formula; symmetry; functional; n(Ba 5p) per atom summed over filled states; DOS-weighted average of E − EF over occupied Ba 5p states [eV]; n(Au 5d) per atom summed over filled states; DOS-weighted average of E − EF over occupied Au 5d states [eV]; n(In 5s) per atom summed over filled states; DOS-weighted average of E − EF over occupied In 5s states [eV]
BaAuIn₂Al; I4mm; r²SCAN; 6.0; -13.59; 9.6; -4.80; 1.2; -5.38